Simulation summary

According to r²SCAN, Heusler CuNi$_2$Sn has an average Bader charge of Ni of -0.23 e, an average Bader charge of Cu of 0.03 e and an average Bader charge of Sn of 0.43 e.
At the r²SCAN level, CoNi$_5$Ti$_6$ in C2/m, no. 12 shows an average Bader charge of Ti of 1.28 e, an average Bader charge of Co of -1.19 e and an average Bader charge of Ni of -1.30 e.
According to r²SCAN, Ru$_2$ScSi in Cmcm, no. 63 has an average Bader charge of Sc of 1.57 e, an average Bader charge of Ru of -1.00 e and an average Bader charge of Si of 0.42 e.
According to r²SCAN, CdO$_{10}$Pa$_4$ in I4/m, no. 87 has an average Bader charge of Cd of 1.41 e, an average Bader charge of Pa of 2.85 e and an average Bader charge of O of -1.28 e.
According to r²SCAN, Hf$_2$Ir$_3$Y in P4/mmm, no. 123 has an average Bader charge of Y of 1.66 e, an average Bader charge of Hf of 1.81 e and an average Bader charge of Ir of -1.76 e.
According to r²SCAN, GaPdZr in Pnma, no. 62 has an average Bader charge of Zr of 1.63 e, an average Bader charge of Pd of -1.51 e and an average Bader charge of Ga of -0.12 e.
According to r²SCAN, Hg$_2$IrNa$_3$O$_6$ in C2/m, no. 12 has an average Bader charge of Na of 0.88 e, an average Bader charge of Hg of 0.88 e, an average Bader charge of Ir of 2.06 e and an average Bader charge of O of -1.07 e.
At the r2SCAN+rVV10 level, Ba$_2$SnTe$_4$ in P2$_1$/c, no. 14 shows an average Bader charge of Ba of 1.44 e, an average Bader charge of Sn of 0.73 e and an average Bader charge of Te of -0.90 e.
At the r²SCAN level, CuPt$_6$Sb in P4/mmm, no. 123 shows an average Bader charge of Pt of -0.26 e, an average Bader charge of Cu of 0.48 e and an average Bader charge of Sb of 1.07 e.
According to r²SCAN, Cr$_5$P$_3$Ti in P2$_1$/m, no. 11 has an average Bader charge of Ti of 1.45 e, an average Bader charge of Cr of 0.64 e and an average Bader charge of P of -1.55 e.
At the r²SCAN level, AuGa$_2$Li$_3$ in I4$_1$/amd, no. 141 shows an average Bader charge of Li of 0.85 e, an average Bader charge of Au of -1.62 e and an average Bader charge of Ga of -0.47 e.
At the r²SCAN level, Ca$_2$H$_2$(CN$_2$) in P$\bar{3}$m1, no. 164 shows an average Bader charge of Ca of 1.55 e, an average Bader charge of C of 1.73 e, an average Bader charge of N of -1.67 e and an average Bader charge of H of -0.75 e.
According to r²SCAN, BiPoO4 in Cc has an average Bader charge of Bi of 2.04 e, an average Bader charge of Po of 2.70 e and an average Bader charge of O of -1.18 e.
According to r2SCAN+U, F$_6$FeLi in P4$_2$nm, no. 102 has an average Bader charge of Li of 0.93 e, an average Bader charge of Fe of 2.32 e and an average Bader charge of F of -0.54 e.
According to r²SCAN, Li7IrO6 in R3 has an average Bader charge of Li of 0.88 e, an average Bader charge of Ir of 1.93 e and an average Bader charge of O of -1.35 e.
At the r²SCAN level, BaRhZn$_2$ in Cmcm, no. 63 shows an average Bader charge of Ba of 1.16 e, an average Bader charge of Rh of -1.04 e and an average Bader charge of Zn of -0.06 e.
At the r²SCAN level, Cs$_2$F$_5$OTc in I4mm, no. 107 shows an average Bader charge of Cs of 0.94 e, an average Bader charge of Tc of 2.51 e, an average Bader charge of O of -0.85 e and an average Bader charge of F of -0.71 e.
At the r²SCAN level, Al$_3$NiV$_{12}$ in Pmmm, no. 47 shows an average Bader charge of V of 0.22 e, an average Bader charge of Ni of -1.48 e and an average Bader charge of Al of -0.38 e.
At the r²SCAN level, U2Cr30P19 in P-6 shows an average Bader charge of U of 1.43 e, an average Bader charge of Cr of 0.76 e and an average Bader charge of P of -1.35 e.
At the r²SCAN level, Hf2FeRu in P4/mmm shows an average Bader charge of Hf of 1.43 e, an average Bader charge of Fe of -1.23 e and an average Bader charge of Ru of -1.62 e.
According to r²SCAN, Ti3Ni2Si3 in Cmcm has an average Bader charge of Ti of 1.34 e, an average Bader charge of Ni of -0.93 e and an average Bader charge of Si of -0.72 e.
At the r²SCAN level, Au$_4$BaMg$_2$Y in R$\bar{3}$m, no. 166 shows an average Bader charge of Ba of 1.27 e, an average Bader charge of Y of 1.78 e, an average Bader charge of Mg of 1.53 e and an average Bader charge of Au of -1.52 e.
At the r²SCAN level, Ga$_3$Hf$_3$Ni$_2$Rh in P$\bar{6}$2m, no. 189 shows an average Bader charge of Hf of 1.62 e, an average Bader charge of Ni of -1.35 e, an average Bader charge of Rh of -1.27 e and an average Bader charge of Ga of -0.30 e.
At the r2SCAN+rVV10 level, C23H32O6 in P1 shows an average Bader charge of C of 0.17 e, an average Bader charge of H of 0.10 e and an average Bader charge of O of -1.21 e.
According to r2SCAN+rVV10, C$_{32}$H$_{16}$F$_{12}$N$_6$O$_4$S$_8$Zn in P$\bar{1}$, no. 2 has an average Bader charge of F of -0.68 e.
According to r²SCAN, NiPt4Zn5 in P4/mmm has an average Bader charge of Ni of -0.23 e, an average Bader charge of Pt of -0.67 e and an average Bader charge of Zn of 0.58 e.
According to r²SCAN, O$_9$Sr$_3$Ta$_2$Zn in P$\bar{3}$m1, no. 164 has an average Bader charge of Sr of 1.65 e, an average Bader charge of Zn of 1.41 e, an average Bader charge of Ta of 2.97 e and an average Bader charge of O of -1.37 e.
According to r²SCAN, Ga$_5$MnPd$_6$ in Cmmm, no. 65 has an average Bader charge of Mn of 0.90 e, an average Bader charge of Pd of -0.61 e and an average Bader charge of Ga of 0.55 e.
According to r²SCAN, AgMn$_4$Se$_8$Zn in F$\bar{4}$3m, no. 216 has an average Bader charge of Ag of 0.34 e, an average Bader charge of Zn of 0.82 e, an average Bader charge of Mn of 1.20 e and an average Bader charge of Se of -0.75 e.
According to r2SCAN+rVV10, B$_4$CaH$_{20}$N$_2$ in Aea2, no. 41 has an average Bader charge of Ca of 1.60 e, an average Bader charge of B of 1.86 e, an average Bader charge of N of -1.31 e and an average Bader charge of H of -0.32 e.
At the r²SCAN level, MnNb$_3$Ta$_4$ in P4/mmm, no. 123 shows an average Bader charge of Ta of 0.10 e, an average Bader charge of Nb of 0.10 e and an average Bader charge of Mn of -0.68 e.
At the r2SCAN+rVV10 level, C$_{14}$H$_{11}$NO$_3$ in P2$_1$, no. 4 shows an average Bader charge of C of 0.05 e, an average Bader charge of H of 0.07 e, an average Bader charge of O of -0.65 e and an average Bader charge of N of 0.47 e.